DFT results

With WC, we obtain for cubic zinc telluride an energy relative to wurtzite of -6.14 meV per atom.